Computed values

Calculations on Mo on Al's site in wurtzite AlN (P63mc) (charge +3) with PBEsol (remark: from a small supercell, whose images affect the defect strongly) yield an interatomic separation r(Mo-N) for the 3 N atoms closest to Mo of 1.86 Å, a Mo–N stretching force constant for the 3 nearest N neighbors of 20.9 eV/Å², a distance between Mo and its 4th closest N neighbour of 1.87 Å and a spring constant along the line from molybdenum to the 4th closest nitrogen atom of 19.3 eV/Å².